Simulation summary

Q: What does DFT-PBEsol give for ordered Ba2BO3Br0.5Cl0.5 (space group P3m1)?
A: The bulk modulus is 50 GPa.

Q: What does PET-MAD-S 1.6 (machine-learned potential) give for F4NaY (space group P4/mmm)?
A: The volume is 13.1 Å³ per atom.

Task: estimate the MACE-MPA-0 (machine-learned potential) result for Au5Li (space group P4/mmm) (remark: without LO-TO splitting).
Answer: highest zone-center phonon frequency 350 cm⁻¹

Task: estimate the PBEsol+D3(BJ)-ATM+SOC result for IrSF (space group P3m1) (at 6 GPa) (remark: without LO-TO splitting).
Answer: highest zone-center phonon frequency 480 cm⁻¹

Q: What does MS1 give for AlMg2NO2 (space group Cmc21) (remark: doubtful)?
A: The hole mass (harmonic mean over directions) is 4.740 m_e.

Q: What does DFT-HSE06 give for Ba2GaPd3 (space group Pmm2) (at the lattice parameters of Ba2Au3Ga)?
A: The calculated band gap is 0.00 eV.

Task: estimate the DFT-r2SCAN result for Hf4AsSnN2 (space group P-6m2).
Answer: density 12.15 g/cm³, mean distance to the nearest neighbour 2.419 Å, lattice constant a 3.346 Å, lattice constant c 13.19 Å and mean distance from the As site to its 12 nearest neighbours 3.016 Å

Task: estimate the PET-OMAD-S+D3(BJ) (machine-learned potential) result for InGaAlN3 (space group Cm).
Answer: shear modulus (Hill average) 81.04 GPa, Young's modulus (Hill average) 210.4 GPa, Poisson's ratio (Hill average) 0.298, Vickers hardness (empirical estimate) 12.24 GPa, longitudinal speed of sound in a polycrystal 6.962 km/s and transverse speed of sound in a polycrystal 3.732 km/s

Task: estimate the DFT-HSE06 result for F6KRu (space group P312).
Answer: lowest optical phonon at the zone centre (negative if imaginary) 29.06 cm⁻¹

Q: What does DFT-HSE06 give for ordered In0.6Al0.4P0.6As0.4 (space group R3m)?
A: The calculated band gap is 1.45 eV.

Q: What does DFT-PBEsol give for ScInGaN3 (space group P3m1) (+1.5% uniaxial strain along [0001])?
A: The energy relative to the unstrained cell is 2.720 meV/atom and the uniaxial stress, positive in tension is 5.367 GPa.

Task: estimate the DFT-HSE06 result for MgO3Si (space group Ibam).
Answer: lowest optical phonon at the zone centre (negative if imaginary) 29.67 cm⁻¹

Task: estimate the DFT-r2SCAN result for CsFH2Na2 (space group Immm).
Answer: lattice constant a 4.146 Å, lattice constant b 4.580 Å, lattice constant c 11.75 Å, density 2.975 g/cm³, mean distance to the nearest neighbour 2.391 Å and mean distance from Na to its 5 nearest neighbours 2.298 Å

Task: estimate the DFT (LDA) result for GePbSi4 (space group P3m1).
Answer: formation energy 0.21 eV per atom

Task: estimate the GAM result for ordered In0.5Al0.25Ga0.25As0.5Sb0.5 (space group Pm) (under biaxial strain of +3% in the (001) plane).
Answer: lowest optical phonon at the zone centre (negative if imaginary) 46.83 cm⁻¹

Task: estimate the optB88-vdW result for Mg3SeSnTe3 (space group Pmm2) (remark: without LO-TO splitting).
Answer: highest zone-center phonon frequency 271 cm⁻¹

Task: estimate the WC result for AlRh3 (space group P4/mbm).
Answer: density of states within about 0.4 eV of the Fermi level 0.855 states/eV per atom

Q: What does PET-MAD-S 1.6+D3(BJ) (machine-learned potential) give for In4GaAl3P8 (space group I-4m2) (remark: without LO-TO splitting)?
A: The highest zone-center phonon frequency is 418 cm⁻¹.

Task: estimate the PET-OMat-S (machine-learned potential) result for VCoSi (space group F-43m) (+0.8% biaxial strain in the (001) plane).
Answer: lowest optical phonon at the zone centre (negative if imaginary) 287.3 cm⁻¹, mean lattice thermal conductivity at 300 K 42.95 W/(m K), lattice thermal conductivity across the c axis at 300 K 42.56 W/(m K), lattice thermal conductivity along the c axis at 300 K 43.73 W/(m K) and mean lattice thermal conductivity at 300 K with a single isotope of each element 43.43 W/(m K)

Task: estimate the DD-RSH-CAM result for Hf3O8Si (space group P-43m).
Answer: calculated band gap 7.16 eV

Q: What does DFT-HSE06 give for NbOsSb (space group F-43m)?
A: The volume is 19.5 Å³ per atom.

Q: What does DFT-PBEsol give for Mo4Nb3Ti2 (space group P-3m1)?
A: The calculated band gap is 0.00 eV.

Q: What does DFT (LDA) give for ordered Rb0.5Na0.5HI2 (space group I222)?
A: The volume is 31.6 Å³ per atom.

Q: What does PET-MAD-S 1.6+D3(BJ) (machine-learned potential) give for Ba2ScAuO6 (space group Fm-3m)?
A: The volume is 13.7 Å³ per atom.

Task: estimate the r²SCAN+D3(BJ) result for 2H β-GaSe (initial structure: P63/mmc).
Answer: lattice constant a 3.754 Å, lattice constant c 16.06 Å, density 5.039 g/cm³, mean distance to the nearest neighbour 2.444 Å and shortest distance from Ga to another atom 2.431 Å
In experiments on it, a = 3.749, c = 15.907 Å and the density is 5.03 g/cm³ (hexagonal).

Q: What does HSE06+D3(BJ) give for AsP5 (space group Cm)?
A: The volume is 18.5 Å³ per atom.

Task: estimate the DFT-r2SCAN result for Al3As2P (space group Cmc21).
Answer: volume 22.1 Å³ per atom

Task: estimate the DFT-PBEsol result for AgNiY (space group Cmcm).
Answer: bulk modulus 102 GPa

Q: What does DFT-PBEsol give for AgSSb (space group Pnma)?
A: The formation energy is -0.07 eV per atom.

Task: estimate the DFT-r2SCAN result for BaCu2S2 (space group I41/amd).
Answer: density 4.364 g/cm³, mean distance to the nearest neighbour 2.344 Å, lattice constant a 6.396 Å, lattice constant c 12.22 Å and mean distance from the S site to its 2 nearest neighbours 2.140 Å

Q: What does DFT-r2SCAN give for AuBa2O4Sc (space group P4/mmm)?
A: The mean electron effective mass is 1.07 electron masses.

Q: What does r²SCAN+D3(BJ) give for AtClH8N2 (space group F-43m) (at a pressure of 1.5 GPa)?
A: The static dielectric constant is 7.9.